We ran DFT (r2SCAN) on Sc4O3N2 (Cmcm) and found that its density is 4.19 g/cm³, its energy above competing phases is 97 meV/atom and its cohesive energy is 6.82 eV/atom.
We ran DFT (r2SCAN) on ordered Ba0.5Sr0.5O (R-3m, #166) and found that its density is 5.56 g/cm³, its energy above competing phases is 23 meV/atom and its cohesive energy is 5.21 eV/atom.
When potassium hexafluorovanadate(V) (R-3m, #166) is calculated with DFT (r2SCAN), the density is 2.99 g/cm³, the energy above competing phases is -112 meV/atom and the cohesive energy is 4.44 eV/atom.
When La4Y2O9 (C2/m, #12) (spin-paired calculation) is calculated with DFT (r2SCAN), the density is 6.30 g/cm³ and the cohesive energy is 7.00 eV/atom.
When cubic lanthanum dihydride (spin-paired calculation) is calculated with DFT (r2SCAN), the density is 5.15 g/cm³, the cohesive energy is 3.60 eV/atom and the states at Fermi level is 0.304 per eV per atom. In experiments on LaH2 (fcc, Fm-3m), the density is 5.14 g/cm³.
When CsBiO2 (C2/c, #15) is calculated with DFT (r2SCAN), the density is 6.32 g/cm³, the energy above competing phases is -16 meV/atom and the cohesive energy is 3.62 eV/atom.
We ran DFT (r2SCAN) on ordered Hf0.5Zr0.5O2 (P212121, #19) and found that its density is 7.91 g/cm³, its energy above competing phases is 10 meV/atom and its cohesive energy is 7.66 eV/atom.
When CdSe3I2 (P-3) is calculated with DFT (r2SCAN), the density is 4.57 g/cm³, the energy above competing phases is 32 meV/atom and the cohesive energy is 2.19 eV/atom.